Calculations on an O atom (bonded to 1 Ga and 3 Zn; 2.99 Å from the defect) at interstitial H (charge -1; as a hydroxyl; nearest metals Zn at 2.4 Å, Zn at 2.6 Å, Zn at 2.7 Å, Zn at 2.7 Å and Zn at 2.7 Å) in Ga-Zn-O in the amorphous phase (Ga:Zn at. ratio 1:5) with r2SCAN meta-GGA (remark: not checked against measurements; a learned potential made the glass; metals trap two of the electrons, and in HSE06 such forms are almost never as stable as charge +1; includes a lasting rearrangement of the glass; without the cell's charged background, about 0.2 eV higher per unit of positive charge; with the core hole its sign may differ) yield an initial-state contribution to the O 1s binding energy shift from the average over O atoms in the defect-free film of -0.14 eV and an O 1s binding energy shift in the initial-state approximation, relative to the same atom without the defect of -0.37 eV.
With HSE06 hybrid DFT, we obtain for O interstitial near the amorphous HfO$_2$/amorphous In$_2$O$_3$ interface (1.1 Å into the amorphous In2O3 from interface 2, bonded to 2 In + 1 O at charge +2, bonded to 1 Hf + 3 In at charge -2) (remark: one site in one model; its depth differs with its charge) a net spin polarization N↑ − N↓ in charge state +1 of 1 μ_B, a length of the shortest bond formed by the O atom, with O, in the +1 charge state of 1.296 Å, an atomic charge of O in the intrinsic atomic orbital basis, charge state +1 of -0.18 e and a peak single-atom spin from Hirshfeld population analysis, on O, in the +1 charge state of 0.48 μ_B.